Within DFT (r2SCAN), tantalum substituting for titanium (Ta_Ti) in TiWPt₂Si₄ (space group P4/mmm) (1 of 4 replaced) is found to have a density of states within about 0.4 eV of the Fermi level of 0.439 states/eV per atom.

Within DFT (r2SCAN), the (001) surface of LiCdBO3 (space group P-1) (16.5 Å film) is found to have a surface energy of 0.4 J/m².

A (100) slab of MnPt₇Si₂ (space group I4/mmm) (7.9 Å thick film) was studied in hybrid DFT (HSE06) (remark: not the ground state), where its computed band gap equals 0.0 eV.

Within DFT (r2SCAN), scandium substituting for titanium (Sc_Ti) in TiCo₂Ga (space group Fm3̄m) (1 of 8 replaced) is found to have a density of states within about 0.4 eV of the Fermi level of 0.439 states/eV per atom, a spin polarisation near the Fermi level of 54.62 %, a net spin moment of the cell of 7.258 μB and a largest spin moment on one atom of 0.781 μB.

CsAgCdTe₂ (space group I4̄m2) was studied in hybrid DFT (HSE06), where its computed band gap equals 1.8 eV.

Zinc substituting for platinum (Zn_Pt) (site 2 of 3) in CoPt₅Ni₄ (space group P4/mmm) (dopant: Zn, 20%) was studied in DFT (LDA), where its density of states within about 0.4 eV of the Fermi level equals 1.363 states/eV per atom, its spin polarisation near the Fermi level equals -21.06 %, its net spin moment of the cell equals 4.078 μB and its largest spin moment on one atom equals 1.777 μB.

Within HSE03, B2 NiAl (space group Pm3̄m) is found to have a density of states within about 0.4 eV of the Fermi level of 0.314 states/eV per atom.

Within DFT (r2SCAN), zinc substituting for gallium (Zn_Ga) (13-fold site) in YRuCo₂Ga₄ (space group R3̄m) (1 of 16 replaced) is found to have a substitution energy of 0.6 eV.

Within DFT (PBEsol), Mn₃Si (space group R3̄m) is found to have a bulk modulus of 237 GPa.

Within DFT (r2SCAN), a (110) slab of half-Heusler TiIrAs (4.2 Å thick film) is found to have an electron affinity of 3.9 eV.

A (010) slab of Ag₂SiTe₃ (space group P2₁/c) (3.6 Å thick film) was studied in DFT (PBEsol), where its electron affinity equals 3.8 eV.

A (100) slab of ScNi₂P₂ (space group I4/mmm) (5.6 Å thick film) was studied in DFT (r2SCAN), where its mean distance to the nearest neighbour equals 2.289 Å, its distance between the film's outermost nuclei equals 4.019 Å and its shortest distance between two atoms equals 2.160 Å.

Within DFT (r2SCAN), a neutral vacant germanium site (Va_Ge) (3-fold site) in Ge₂SbSe₃ (space group P1̄) (cell size N_atoms = 36) is found to have a density of states within about 0.4 eV of the Fermi level of 0.261 states/eV per atom.

FePd₂Ni₅ (space group C2/m) was studied in hybrid DFT (HSE06) (remark: doubtful: the cells may be in different spin or electronic states, so their differences needn't come from the stated change), where its density of states within about 0.4 eV of the Fermi level equals 0.339 states/eV per atom and its spin polarisation near the Fermi level equals -38.58 %.

Within DFT (LDA), neutral germanium on the silicon site (Ge_Si) (site 1 of 2) in ordered Ge₀.₆Si₀.₄ (space group I4̄m2) (30-atom cell, Si-rich growth conditions) (remark: doubtful: it includes the strain energy of another functional's geometry) is found to have a formation energy of -0.1 eV.

Within PBEsol+DMFT, a (110) thin film of NiAlP (roughly 12 angstroms thick, using the ordered phase's crystallographic axes) is found to have a computed band gap of 0.0 eV.

Within MACE-MPA-0 (machine-learned potential), a neutral vacant tantalum site (Va_Ta) (next to 2 Ti) in TiTa₅Pt₂ (space group P4̄m2) (vs. pure elements, 32 atoms/cell) is found to have a formation energy of 2.7 eV.

A neutral Nb vacancy (3-fold site) in Nb6CP2 (space group C2/m) (27-atom cell) was studied in DFT (r2SCAN), where its density of states within about 0.4 eV of the Fermi level equals 0.496 states/eV per atom.

Within DFT (PBEsol), selenium substituting for boron (Se_B) in YNi₃AuB (space group P3̄1m) (1 of 6 replaced) is found to have a density of states within about 0.4 eV of the Fermi level of 0.502 states/eV per atom.

Within DFT (PBEsol), a (001) slab of CdAs₂ (space group P2₁/c) (8.2 Å thick film) (remark: doubtful: the cells may differ in a second way, such as a distortion that only some of them made, so their differences needn't come from the stated change) is found to have an electron affinity of 4.2 eV.

A neutral vacant lanthanum site (Va_La) (next to 4 Sb and 2 Se) in La₂SbSe (space group P4/mmm) (cell size N_atoms = 32) was studied in optB88-vdW (remark: doubtful), where its density of states within about 0.4 eV of the Fermi level equals 0.405 states/eV per atom.

TiRuFeAl (space group F4̄3m) was studied in DFT (r2SCAN) (remark: without LO-TO splitting), where its highest zone-center phonon equals 334 cm⁻¹.

A (101̄0) slab of Pd₂NiAu (space group R3̄m) (4.0 Å thick film) was studied in HISS, where its computed band gap equals 0.0 eV.

Within DFT (LDA), HfNiGe (space group F4̄3m) (remark: doubtful) is found to have a mean electronic relative permittivity of 20.06 and a long-wavelength refractive index (mean over directions) of 4.479.

A (100) slab of Ag₅Cu₃ (space group I4mm) (3.9 Å thick film) was studied in r2SCAN+SOC (remark: doubtful: it includes the strain energy of another functional's geometry), where its surface energy equals 1.2 J/m².

Within DFT (PBEsol), ordered Co₃Ga₂Sn₀.₅Ge₁.₅ (space group C2) (remark: doubtful: it relaxed to a cell whose proportions differ from the given one's by over 8%) is found to have a formation energy of -0.2 eV per atom.

Within TPSS, Rb₂TaSBr₅ (space group I4mm) is found to have a computed band gap of 1.8 eV.

Within DFT (r2SCAN), a (101̄0) thin film of GdLa₂O₃ (about 9 Å thick, orientation given in the ordered crystal's axes, with lutetium in place of the outermost lanthanum) is found to have a magnetic moment of 1.2 μB per atom.

Ti₂TaCu₆ (space group P6/mmm) was studied in DFT (r2SCAN), where its lattice constant a equals 7.313 Å and its lattice constant c equals 2.558 Å.

Cl substituting for N (site 3 of 3) in TaNbCN (space group P3m1) (1 in 12) was studied in HSE12s, where its density of states within about 0.4 eV of the Fermi level equals 0.296 states/eV per atom.

Within vdW-DF3-opt1, Mg₂Ir₅AlB₂ (space group P4/mbm) is found to have a density of states within about 0.4 eV of the Fermi level of 0.295 states/eV per atom.

Ru2Co2NiAl5 (space group Amm2) was studied in MACE-MPA-0 (machine-learned potential), where its shear modulus (Hill average) equals 108.6 GPa, its Young's modulus (Hill average) equals 273.4 GPa, its Poisson's ratio (Hill average) equals 0.258, its longitudinal speed of sound in a polycrystal equals 6.999 km/s, its transverse speed of sound in a polycrystal equals 3.995 km/s and its elastic Debye temperature equals 569.1 K.